Computed values

According to PBEsol, a (001) slab of PuSi (plutonium monosilicide) (Pnma, no. 62) (8.4 Å slab) (remark: doubtful: the result may have an error that comes from the set-up or the analysis) has a largest spin moment on one atom of 5.136 μB.

According to HSE06, a (10-11) slab of Ni2CuSn4 (R-3m, no. 166) (7.1 Å slab) has a calculated band gap of 0.00 eV.

At the vdW-DF-C09 level, a neutral iridium vacancy defect (site 1 of 2) in ZrTaIr6 (P4/mmm, no. 123) (32-atom simulation cell, with respect to the elemental phases) (remark: doubtful: it includes the strain energy of another functional's geometry) shows a formation energy of 3.75 eV.

According to r²SCAN, the (001) surface of AgBS2 (C2/c) (11.6 Å film) has a surface energy of 0.33 J/m2.

At the MVS level, a neutral copper vacancy defect (11-fold site) in AgCu5P (P4/mmm, no. 123) (supercell of 28 atoms) shows a density of states within about 0.4 eV of the Fermi level of 0.319 states/eV per atom.

According to r²SCAN, Zn substituting for Al in WAlO4 (C2/m) (16.7% Zn) has a lattice constant a of 9.138 Å, a lattice constant b of 5.793 Å, a lattice constant c of 4.573 Å, a mean distance from the doped site to its 6 nearest neighbours of 2.047 Å and a change in volume per atom of 1.827 %.

According to PBEsol, neutral antisite thallium on the bismuth sublattice (site 2 of 3) in Cs4TlBi3 (Pmm2, no. 25) (supercell of 32 atoms) has a density of states within about 0.4 eV of the Fermi level of 0.479 states/eV per atom.

According to GFN1-xTB (tight binding), NbW3S3Se5 (P3m1) (remark: doubtful: it relaxed to a cell whose proportions differ from the given one's by over 8%) has a density of states within about 0.4 eV of the Fermi level of 0.356 states/eV per atom.

At the HSE06 level, a neutral oxygen vacancy defect (site 1 of 8) in ordered Cd0.125Zn0.875O (P3m1, no. 156) (supercell of 48 atoms) shows a calculated widest gap near the Fermi level of 1.135 eV and a calculated gap between filled and empty levels of 1.135 eV.

According to vdW-DF-cx, a substitutional gold impurity at the cadmium site in KNaCdSnS4 (I-4, no. 82) (1 of 4 replaced) has a substitution energy of 1.96 eV.

According to HSE06, a thin film exposing the (100) face of Pt4Ni5 (~8 Å thick ({110} of the parent cubic lattice)) (remark: doubtful: the cells may be in different spin or electronic states, so their differences needn't come from the stated change) has a density of states within about 0.2 eV of the Fermi level of 0.213 states/eV per atom, a spin polarisation near the Fermi level of 2.56 % and a largest spin moment on one atom of 1.359 μB.

At the PBEsol+DMFT level, the (010) surface of Sr2Ni2As2N (C2/m) (4.0 Å film) shows a largest lasting moment of a d shell in the paramagnet of 0.136 μB, a largest instantaneous moment of a d shell of 1.072 μB and a mass enhancement of the quasiparticles of 1.276.

At the SOGGA level, Ba2MoO4 (I4/mmm) shows a density of states within about 0.4 eV of the Fermi level of 0.401 states/eV per atom.

At the optB88-vdW level, a substitutional silver impurity at the platinum site in Sr6RhPt (P-31c, no. 163) (1 of 4 replaced) shows a density of states within about 0.4 eV of the Fermi level of 0.634 states/eV per atom.

At the PET-OMat-S (machine-learned potential) level, the (100) surface of CaNi2Ga2 (P4/nmm) (6.2 Å film) shows a surface energy of 1.03 J/m2.

According to r²SCAN, a (11-20) slab of InGa4Bi (P6/mmm, no. 191) (7.1 Å slab) (remark: doubtful: it includes the strain energy of another functional's geometry) has a surface energy of 0.33 J/m2.

According to r2SCANh, Ce2SO3 (Pn-3m, no. 224) has a calculated band gap of 2.31 eV.

According to PBEsol, CaRuNiSi2 (I-4m2, no. 119) has an elastic constant C33 of 196.0 GPa, an elastic constant C44 of 81.53 GPa, a Poisson's ratio (Hill average) of 0.242, a longitudinal speed of sound in a polycrystal of 6.554 km/s, a transverse speed of sound in a polycrystal of 3.824 km/s and an elastic Debye temperature of 505.1 K.

At the LDA level, Cr3PdN (Pm-3m) (remark: not the ground state; doubtful) shows a density of states within about 0.4 eV of the Fermi level of 1.256 states/eV per atom.

At the r2SCAN+SOC level, the (11-20) surface of ZrPtGe (P63mc) (8.6 Å film) shows a surface energy of 1.95 J/m2.

At the PBEsol level, a (100) slab of Zr2AuC (Cmcm, no. 63) (8.1 Å slab) shows a calculated band gap of 0.00 eV.

According to GW (G₀W₀@HSE06), Sr3TaNbO8 (R3m) has a calculated band gap of 6.38 eV.

At the SG4 level, a (100) slab of AuSn5Sb4 (I4/mmm, no. 139) (8.5 Å slab) (remark: doubtful: it includes the strain energy of another functional's geometry) shows a surface energy of 0.48 J/m2.

At the PBEsol level, YSiGeTaO8 (I-4m2, no. 119) shows a density of 6.031 g/cm³, a mean distance to the nearest neighbour of 1.774 Å, a lattice constant a of 6.718 Å, a lattice constant c of 6.083 Å, a mean distance from Si to its 4 nearest neighbours of 1.653 Å and a mean distance from Ge to its 4 nearest neighbours of 1.743 Å.